First-principles data

HfZr₂SiO₈ (#115) by PBEsol → calculated band-gap energy 1.75 eV